Computed values

According to HSE06, the neutral O self-interstitial (O_i) in NaO6SrTa2 (space group Cmmm) (30-atom simulation cell, with respect to the elemental phases) (remark: doubtful: it includes the strain energy of another functional's geometry) has an energy of formation of -1.00 eV.
According to PBEsol, Nb substituting for V (site 1 of 4) in TiV8Mo3 (space group P3m1) (1 in 24) has a mean density of states in a window of roughly ±0.4 eV centred on EF of 0.827 states/eV per atom.
At the r2SCAN+D3(BJ) level, TaTiW4 (space group Cmmm) shows a mean density of states in a window of roughly ±0.4 eV centred on EF of 0.675 states/eV per atom.
According to r²SCAN, CoPTe(010) surface (space group Pca21) (17.4 Å thick film) has an ionization energy of 5.06 eV.
At the v2-sregTM level, a Si-on-B substitution (Si_B) (site 5 of 5) in B5CaClH2O10Sr (space group P1) (1 in every 10 substituted) shows a total spin magnetic moment of the cell of 0.999 Bohr magnetons and a largest atomic spin magnetic moment of 0.228 Bohr magnetons.
According to PBEsol, AlLa5Mg4(110) surface (space group P4/mmm) (5.5 Å thick film) has a mean density of states in a window of roughly ±0.2 eV centred on EF of 1.551 states/eV per atom.
At the HSE06+D3(BJ) level, a P-on-Sb substitution (P_Sb) (site 3 of 4) in Bi2Sb4Se4Te5 (space group P1) (1 in every 8 substituted) shows a calculated width of the largest electronic gap close to EF of 0.252 eV and a calculated electronic gap between occupied and empty levels of 0.252 eV.
According to HSE06, AuMgPtSc(110) surface (space group F-43m) (6.9 Å thick film) (remark: doubtful: it includes the strain energy of another functional's geometry) has a surface energy of 1.15 J/m^2.
At the optB88-vdW level, Hf2Se4TaTe2 (space group P3m1) shows a mean density of states in a window of roughly ±0.4 eV centred on EF of 0.330 states/eV per atom.
According to PBEsol, PdGa3Sn (space group P21/m) has a lowest optical-branch frequency at the BZ center (negative for an imaginary mode) of 25.19 cm-1.
At the MS-PBEl level, As2MoTa(10-10) surface (space group P-3m1) (8.6 Å thick film) shows a calculated energy gap of 0.00 eV.
At the MACE-MPA-0 (machine-learned potential) level, La2N3OTa (space group Immm) shows a bulk modulus of 176 GPa.